Simulation summary

formula; symmetry; system; theory; remark; result
4H-SiC; -; gallium replacing silicon next to gallium replacing silicon (Ga_{Si}–Ga_{Si}), 4H polytype, charge -1, spin 1/2, on the hexagonal site of Si and the hexagonal site of Si, about Cs symmetry, nucleus: Ga with 4 C at 1.98 to 2.03 Å, part of the defect, 2.01 Å from the atom with the most spin, mean of 2 alike; DFT-HSE06; the isotropic part lacks core polarization; "isotropic hf interaction constant a of ⁶⁹Ga -122 MHz; ⁶⁹Ga anisotropic hyperfine parameter b (A∥ = a + 2b) 25.0 MHz"
hexagonal Ru; P63/mmc; under (10-11)[-12-10] shear, all other stress components relaxed; DFT-r2SCAN; -; lowest phonon frequency at 10.5% shear strain (small-supercell wavevectors, translational modes excluded, negative if imaginary) 1.32 THz
amorphous mixed oxide of indium, gallium and zinc in the atomic proportions 2:3:1; -; O atom (neighbours Ga at 1.87 Å (which has 4 O), Ga at 1.94 Å (5 O), In at 2.29 Å (6 O)), no defects, quench #5, broadening = 1 eV, energy calibrated to expt. ZnO peak; r2SCAN with a full core hole; "not checked against measurements; a learned potential made the glass"; "O K-edge absorption cross section at the 1st of 4 peaks 1.26 Mb; cross section at the 2nd of 4 maxima in the O K-edge NEXAFS 0.74 Mb; O K-edge XANES intensity at the top of peak 3 of 4 (as a cross section) 0.71 Mb; maximum cross-section of the 4th of 4 peaks in the O K-edge absorption spectrum 0.39 Mb"
reaction Ir(EtCp)(cod)* + O* → Ir(cod)* + cyclo[C(CH2CH3)(O)CHCHCHCH]* on Ir(211); -; cod: 1,5-cyclooctadiene; harmonic transition-state theory on RPBE//rev-vdW-DF2; "the saddle is only one stage's, and another may be higher; the barrier may be far too high, as the path may not begin at the reactant's lowest pose; DFT didn't follow the whole path"; log10 of the site-normalized backward rate constant in s⁻¹ at unit coverages, 300 °C -19.5
wurtzite GaN; P63mc; Pd on Ga's site, charge -1, spin 1, about Cs symmetry, nucleus: Ga with 4 N at 1.91 to 1.97 Å, 3.2 Å from the atom with the most spin, mean of 2 alike; DFT-HSE06; -; "e²qQ/h for ⁶⁹Ga -12.3 MHz; quadrupolar asymmetry parameter η_Q 0.48; integrated spin magnetization in the atom's Voronoi volume 0.002 electrons; local s-channel spin population (PAW-sphere projection) -0.002 electrons; site-projected net spin of p character (PAW sphere) -0.001 electrons; d-projected spin magnetization within the atom's PAW sphere 0.003 electrons"
Ti2N; P42/mnm; cleavage on the (001) plane, anti-rutile-type structure, cut between atomic planes 1.51 Å apart, with Ti and N outermost on both sides; DFT-r2SCAN; r2SCAN probably overstates the clean faces' magnetism; "decohesion energy without relaxation at a separation of 0.15 Å beyond the equilibrium interplanar spacing 0.196 J/m²; decohesion energy without relaxation at a separation of 0.3 Å beyond the equilibrium interplanar spacing 0.675 J/m²; decohesion energy without relaxation at a separation of 0.45 Å beyond the equilibrium interplanar spacing 1.306 J/m²; decohesion energy without relaxation at a separation of 0.6 Å beyond the equilibrium interplanar spacing 1.998 J/m²; decohesion energy without relaxation at a separation of 0.8 Å beyond the equilibrium interplanar spacing 2.914 J/m²; decohesion energy without relaxation at a separation of 1.05 Å beyond the equilibrium interplanar spacing 3.920 J/m²"
monoclinic ZrO2; -; carbon replacing oxygen next to gallium replacing zirconium (C_{O}–Ga_{Zr}), charge 0, spin 1/2, on the O site with 3 Zr at a mean 2.09 Å, about C1 symmetry, nucleus: Ga with 3 O at 1.86 to 1.99 Å and 1 C at 1.92 Å, part of the defect, 1.92 Å from the atom with the most spin; DD-PBE0 on HSE06 geometries; "this charge is never the stable one; the isotropic part lacks core polarization"; "isotropic hf interaction constant a of ⁶⁹Ga -141 MHz; ⁶⁹Ga anisotropic hyperfine parameter b (A∥ = a + 2b) 6.04 MHz"
amorphous In-Ga-Zn oxide (In:Ga:Zn = 1:2:1); -; "Ga atom (neighbours O at 1.88, 1.95, 1.99, 2.01 and 2.04 Å; nearest metal Ga at 2.96 Å; 1.82 Å from the defect) at an O vacancy (charge +1; the missing O was bonded to 3 Ga; nearest metals Ga at 1.8 Å, Ga at 1.9 Å, Ga at 2.2 Å, Zn at 2.8 Å and Ga at 3.5 Å)"; HSE06 on r2SCAN geometries; "a learned potential made the glass; this form is never the stable one in HSE06"; "l = 0 component of the spin population in the atom's PAW augmentation sphere 0.006 electrons; spin-up minus spin-down p occupancy of the atom's PAW sphere 0.014 electrons; d spin density integrated over the atom's PAW sphere 0.011 electrons"
uncovered TiN(100) substrate; -; one impact of a neutral 25 eV Xe atom, normal impact, line of incidence missing the top N by 1.08 Å and the Ti 0.2 Å below the top by 1.12 Å, substrate at 0 K, z measured downward from the highest host atom, z < 0 above; r2SCAN molecular dynamics; one trajectory, not a mean; "increase in potential energy at t = 1.3 fs -0.05 eV; increase in potential energy at t = 11.6 fs -0.07 eV; increase in potential energy at t = 22.3 fs 0.05 eV; increase in potential energy at t = 33.1 fs 0.99 eV; increase in potential energy at t = 44.4 fs 5.08 eV; increase in potential energy at t = 55 fs 11.06 eV"
gas-phase silyl group transfer between BBr3 and SiHCl3 producing BBr2SiCl3 and HBr; -; -; PBE0-D3(BJ)//ωB97X-D3(BJ); not checked against measurements; ΔH of reaction at 298 K 67.5 kJ mol⁻¹
cubic SrTiO3 (Pm-3m) doped with F on 4.17% of the O sites (2.1×10²¹ cm⁻³); -; periodically repeated neutral dopants, lattice constants fixed at the undoped r2SCAN values, no SOC; DFT-r2SCAN; "not checked against measurements; forms that distort the whole host were lower"; M_rms·V_cell for dopant scattering of electrons (q = 0.80 Å⁻¹, states 0.09 eV from E_c) 11 eV Å³
reaction cyclo[CH2CH2CHCHCH]* → CpH* + H* on Al/Cu-terminated θ-CuAl2(101); -; -; harmonic transition-state theory on r2SCAN+rVV10//rev-vdW-DF2; the same calculation in rev-vdW-DF2 missed its lab check on barriers; "log10(k_f/s⁻¹) at 200 °C 6.5; log10(k_f/s⁻¹) at 300 °C 7.7; log10(k_f/s⁻¹) at 400 °C 8.6; log10 of the site-normalized backward rate constant in s⁻¹ at unit coverages, 300 °C 8.9"
carbon interstitial near the interface of nitrided SiO2 on polar 4H-SiC surfaces; -; 0.6 Å into the amorphous SiO2 from interface 2, the C face, (000-1), of 4H-SiC against nitrided SiO2, bonded to 2 C at charge +2, bonded to 1 C + 3 Si at charge -2, Fermi level at the VBM of 4H-SiC, against graphite; DFT-HSE06; "one site in one model; includes a wider rearrangement of the stack; the defect moves or rebonds away from this site; not converged with the cell's size; not checked against measurements"; E_form(q = +1) -0.37 eV
hexagonal Ti; P63/mmc; self-supporting film (orientation (10-10), thickness 1.27 nm), 10 atomic layers thick, both Ti surface layers 0.85 Å above the subsurface layer as cut, current in the [0001] direction at 300 K; RPBE on rescaled r2SCAN geometries; "not checked against measurements; functionals differ widely on its moments"; "ballistic conductance per unit width 8.27 G₀/nm; ballistic electrical conductance divided by cross-section area 0.499 ×10¹⁵ S/m²; bulk-normalized ballistic conductance per area 0.723; conductivity normalised by its bulk value at the same constant τ 0.451; relative contribution of the majority spin channel to the total ballistic conductance 59 %"
thermal ALD of RuAl on Al/Ru-terminated RuAl(110) from Ru(Me-amd)2(CO)2, then Al(CH3)3; -; doses: 10 Pa for 2 s then 100 Pa for 10 s, with 5 s purges, Me-amd: N,N'-dimethylacetamidinate; a mean-field microkinetic model on optB88-vdW//rev-vdW-DF2 (worse than guessing on published processes); "this model missed its lab check; the precursor already loosens a ligand as it lands; the model has no sink for the precursor's carbon, so any that stays limits growth; no growth of RuAl, with solid C favoured; that may be false, as this functional puts deposition too far uphill; not yet steady"; "net Al growth per cycle at 200 °C 0.0062 atoms/nm²; net Ru growth per cycle at 200 °C 0.00 atoms/nm²"
2H-WS2; -; carbon replacing sulfur next to a vacant sulfur site (C_{S}–Va_{S}), 2H polytype, at the measured lattice, charge 0, C3v symmetry, local vibrational mode: the 2nd highest of 2; DFT-PBEsol; -; harmonic vibrational wavenumber 558 1/cm
one Zr atom on a perfect InSe monolayer without a substrate; -; at the transition state for crossing the sheet; r2SCAN+rVV10; the highest hop lies on one face, not in the crossing; "distance from the sheet's mid-plane 4.33 Å; Bader charge of Zr 1.02 e; minimum Zr–Se separation 2.72 Å; deformation energy, E_def, of the 2D sheet 0.57 eV"
C2H6(ads) → 2 CH3(ads) on Rh(100); -; -; RPBE//rev-vdW-DF2; the reactant is unbound in this method, so this means little; E_TS − E_IS, with the adsorbed reactant as initial state 2.02 eV
HfSiO4; I41/amd; B on Si's site next to a vacancy of O, charge 0, spin 1/2, about Cs symmetry, nucleus: Hf with 8 O at 2.12 to 2.29 Å, 6.58 Å from the atom with the most spin; DFT-HSE06; "hardly checked against measurements for such a metal; the orbital term is left out, and may be large; the isotropic part lacks core polarization"; "¹⁷⁷Hf HFC principal value A_ii (lowest in magnitude) 16.9 MHz; intermediate-magnitude principal value of the ¹⁷⁷Hf hyperfine tensor 17.3 MHz; ¹⁷⁷Hf principal hyperfine coupling constant (largest in magnitude) 18.9 MHz"
2nd TS for Si-N cleavage with H2PO4⁻(aq) as the etching species and the Si(CH3)(NH2)2-NHSiH3 cluster standing in for SiCN; -; "3 further explicit waters, etchant at 1 mol/L, associative path; at this point: H transfer"; ωB97M-V/SMD//B3LYP-D4; -; "WBI(Si–N_leaving) 0.54; IAO partial charge of the central Si 1.66 e; net atomic charge of the leaving N from IAO population analysis -1.09 e"
bare GaAs(110); -; "surface As atom (bonded to 3 Ga, and to Ga of the adsorbate; 0.2 Å below the adsorbate-free surface's top heavy atom; one of 2 alike) beside reacted GaEt3 (split into C4H10Ga (on As) and C2H5 (on Ga)), coverage 0.74 per nm²"; r2SCAN+rVV10; other products may be lower; "As-Ga bond length (min) 2.41 Å; As-Ga bond length (max) 2.58 Å; length of the As-Ga bond to the adsorbed species 2.54 Å"
gas-phase ligand exchange between BCl(CH3)2 and Al(CH3)3 to form B(CH3)3 and Al(CH3)2Cl; -; -; ωB97X-D3(BJ); -; "new B–C bond length in the first product 1.58 Å; MBO of the newly formed B–C bond in product 1 1.19; q_B (Hirshfeld, product 1) 0.20 e; Al–Cl internuclear separation for the new bond in the second-listed product 2.11 Å; Mayer bond order of the new Al-Cl bond in the second product 1.14; Hirshfeld charge on Al in the second product 0.58 e"
second transition state in the aqueous cleavage of the Si-Si bond of SiF3-SiH(SiH3)2 (a cluster model of silicon) by OH⁻; -; "3 further explicit waters, etchant at 1 mol/L, associative path; at this point: Si-Si breaks"; ωB97M-V/SMD//B3LYP-D4; -; "WBI(Si–Si_leaving) 0.19; IAO partial charge of the central Si 2.03 e; net atomic charge of the leaving Si from IAO population analysis -0.42 e"
a-InGaO (In:Ga = 1:5); -; "O atom (bonded to 1 In and 2 Ga; 3.89 Å from the defect) at an O vacancy with two H 3.9 and 4.1 Å away (charge 0; as two H on metals; the missing O was bonded to 3 Ga; the metals nearest to the vacant site are Ga at 2.1 Å, Ga at 2.1 Å, Ga at 2.8 Å, Ga at 2.9 Å and Ga at 2.9 Å)"; HSE06 on r2SCAN geometries; "such values missed their lab check; a learned potential made the glass; includes a lasting rearrangement of the glass"; NQCC C_Q for ¹⁷O 6.47 MHz
hydroxylated α-Al2O3(0001) slab bearing 15.3 bridging OH per square nanometer of surface; -; band of the Al-O stretch of OH bonded to two Al (one mode per cell) at the reacting site after the step O-H* + SiCl4 → O-SiCl3* + HCl, in-plane cell area of 1.4 nm²; r2SCAN+rVV10; "not checked against measurements; the product may have lower forms; less sure, as it couples to atoms that were held"; I_IR per cell (E ⊥ surface) 23 km/mol
gaseous SiH(NiPr2); -; name: (diisopropylamido)hydridosilicon; binary-encounter-Bethe (BEB) theory on G0W0 levels//ωB97X-D3(BJ); not checked against measurements; "electron-impact ionisation rate coefficient for Maxwellian electrons at kT = 2 eV 8.6e-16 m³/s; electron-impact ionisation rate coefficient for Maxwellian electrons at kT = 3 eV 6e-15 m³/s; electron-impact ionisation rate coefficient for Maxwellian electrons at kT = 5 eV 3.6e-14 m³/s; electron-impact ionisation rate coefficient for Maxwellian electrons at kT = 10 eV 1.8e-13 m³/s"
wz-CdSe (P6_3mc) with 2.78% Al substitution on the Cd sublattice, 4.9×10²⁰ cm⁻³; -; ordered doping with neutral centers, lattice parameters constrained to undoped r2SCAN+rVV10 values, excluding spin-orbit coupling; TASK on r2SCAN geometries; not checked against measurements; "host-core-aligned shift of the valence band maximum (VBM) with doping -0.038 eV; Bloch spectral weight of the VB edge 92 %; fraction of the valence band edge state on aluminum 0.0 %; conduction-band shift ΔE_c relative to the undoped crystal, aligned at the host cores -0.078 eV; spectral weight P_Km(k) of the conduction band edge state 99 %; CBM weight on Al 1.2 %"
reaction Al(CH3)2(Cp)* → Al(CH3)(Cp)* + CH3* on Al-terminated NiAl(100); -; -; rev-vdW-DF2; this method missed its lab check; E_TS relative to the gas-phase reactant -2.21 eV
(101) surface of α-cristobalite SiO2 with 4.9 chlorine atoms per square nanometer; -; etch step (*O)3SiCl + HF(g) → (*O)2SiClF + *OH (HF breaking the Si-O back bond), simulation cell of 1.63 nm²; RPBE//r2SCAN+rVV10; not checked against measurements; "reactant adsorption energy (negative if bound) 0.13 eV; product energy relative to the separated reactants 1.18 eV; reaction energy ΔE at the best site identified (product minus isolated reactants) 0.08 eV"
clean Pt(111) surface; -; "surface Pt atom (bonded to 9 Pt, and to W of the adsorbate; level with the adsorbate-free surface's top heavy atom) beside the adsorbed product of the step W(CO)6 → W(CO)5* + CO*, adsorbate coverage of 0.94 per nm²"; r2SCAN on r2SCAN+rVV10 geometries; "the program warned about the relaxation's electronic state; the product may have lower forms"; "Q_Bader of Pt (ground state) -0.21 e; final-state Bader charge of Pt, including the core-hole charge -0.14 e"
hydroxylated m-HfO2(-111) slab with 2.3 singly coordinated and 2.3 bridge-bonded OH groups per nm² of surface; -; "surface O atom (bonded to H and Hf, and to Ga of the adsorbate; 0.1 Å above the adsorbate-free surface's top heavy atom) beside the adsorbed product of the step O-GaEt2* + H2O → O-GaEt(OH)* + C2H6 (earlier: GaEt3 binds at O-H and loses Et as C2H6), adsorbate coverage of 0.76 per nm²"; r2SCAN+rVV10; the product may have lower forms; "d(O–H) 0.97 Å; d(O–Hf) 2.20 Å; length of the O-Ga bond to the adsorbed species 1.93 Å"
Cl atom loss from gaseous TaFCl4 to form TaFCl3; -; -; CCSD(T)//ωB97X-D3(BJ); not checked against measurements; bond cleavage energy at 0 K 3.82 eV